GaAgTeSe in Cc, No. 9, electrons in the conduction band; r2SCAN + spin-orbit coupling (remark: The undoped crystal's own electrons and holes change the coefficient by 10 μV/K or more up to 10¹⁸ per cm³ at 900 K, and the second set's often at heavier doping and lower temperature too. Those values hang on the gap, and on giving electrons and holes the same relaxation time. r2SCAN usually makes a gap too narrow. HSE06 gives these bands a gap of 1.20 eV); max. power factor/τ (Seebeck magnitude ≥ 100 μV/K, T = 900 K): 5.6 ×10¹⁰ W/(m K² s)
Zn2HgMg2Se5 in I-4m2, No. 119, p-type transport; HSE06 + spin-orbit coupling; max. power factor/τ (Seebeck magnitude ≥ 100 μV/K, T = 300 K): 7.4 ×10¹⁰ W/(m K² s)
zinc titanium nitride in I-42d, No. 122, p-type transport; HSE06 + spin-orbit coupling; maximum power factor divided by relaxation time at 300 K: 17 ×10¹⁰ W/(m K² s); maximum power factor divided by relaxation time at 600 K: 43 ×10¹⁰ W/(m K² s); maximum power factor divided by relaxation time at 900 K: 57 ×10¹⁰ W/(m K² s)
GaInZnTe4 in I-4, No. 82, p-type transport; HSE06 + spin-orbit coupling; max. power factor/τ (Seebeck magnitude ≥ 100 μV/K, T = 300 K): 5.9 ×10¹⁰ W/(m K² s)
monoclinic Ga2S3 in Cc, electrons; r2SCAN + spin-orbit coupling; max. power factor/τ (Seebeck magnitude ≥ 100 μV/K, T = 300 K): 2.2 ×10¹⁰ W/(m K² s); max. power factor/τ (Seebeck magnitude ≥ 100 μV/K, T = 600 K): 6.2 ×10¹⁰ W/(m K² s)
Cd4TeSeS2 in I-42m, No. 121, electrons in the conduction band; HSE06 + spin-orbit coupling; maximum power factor divided by relaxation time at 300 K: 1.5 ×10¹⁰ W/(m K² s); maximum power factor divided by relaxation time at 600 K: 4.0 ×10¹⁰ W/(m K² s); maximum power factor divided by relaxation time at 900 K: 7.2 ×10¹⁰ W/(m K² s)
NaH4PO8S in P2_1, No. 4, electrons in the conduction band; r2SCAN + spin-orbit coupling; maximum power factor divided by relaxation time at 300 K: 3.0 ×10¹⁰ W/(m K² s); maximum power factor divided by relaxation time at 600 K: 8.5 ×10¹⁰ W/(m K² s); maximum power factor divided by relaxation time at 900 K: 15 ×10¹⁰ W/(m K² s)
alpha-lithium aluminum hydride, p-type transport; r2SCAN + spin-orbit coupling; maximum power factor divided by relaxation time at 300 K: 9.7 ×10¹⁰ W/(m K² s); maximum power factor divided by relaxation time at 600 K: 23 ×10¹⁰ W/(m K² s); maximum power factor divided by relaxation time at 900 K: 33 ×10¹⁰ W/(m K² s)
Cu2SrBaSe2F2 in P4mm, No. 99, electrons in the conduction band; HSE06 + spin-orbit coupling; maximum power factor divided by relaxation time at 300 K: 5.0 ×10¹⁰ W/(m K² s); maximum power factor divided by relaxation time at 600 K: 14 ×10¹⁰ W/(m K² s); maximum power factor divided by relaxation time at 900 K: 25 ×10¹⁰ W/(m K² s)
Ag2TeS3 in Cc, No. 9, electrons in the conduction band; HSE06 + spin-orbit coupling; maximum power factor divided by relaxation time at 300 K: 11 ×10¹⁰ W/(m K² s); maximum power factor divided by relaxation time at 600 K: 24 ×10¹⁰ W/(m K² s); maximum power factor divided by relaxation time at 900 K: 30 ×10¹⁰ W/(m K² s)
ZnHgSe2 in I-42d, No. 122, p-type transport; r2SCAN + spin-orbit coupling (remark: The undoped crystal's own electrons and holes change the coefficient by 10 μV/K or more up to 10¹⁸ per cm³ at 600 K and up to 10¹⁹ at 900 K, and the second set's often at heavier doping and lower temperature too. Those values, of which some even have their sign reversed, hang on the gap, and on giving electrons and holes the same relaxation time. r2SCAN usually makes a gap too narrow. HSE06 gives these bands a gap of 0.92 eV); maximum power factor divided by relaxation time at 300 K: 7.8 ×10¹⁰ W/(m K² s); maximum power factor divided by relaxation time at 600 K: 28 ×10¹⁰ W/(m K² s); maximum power factor divided by relaxation time at 900 K: 54 ×10¹⁰ W/(m K² s)
AgIn2AsS2 in I-4m2, holes; r2SCAN + spin-orbit coupling (remark: The undoped crystal's own electrons and holes change the coefficient by 10 μV/K or more up to 10¹⁹ per cm³ at 600 K and up to 10²⁰ at 900 K, and the second set's often at heavier doping and lower temperature too. Those values, of which some even have their sign reversed, hang on the gap, and on giving electrons and holes the same relaxation time. r2SCAN usually makes a gap too narrow. HSE06 gives these bands a gap of 0.77 eV); maximum power factor divided by relaxation time at 300 K: 10 ×10¹⁰ W/(m K² s); maximum power factor divided by relaxation time at 600 K: 29 ×10¹⁰ W/(m K² s); maximum power factor divided by relaxation time at 900 K: 48 ×10¹⁰ W/(m K² s)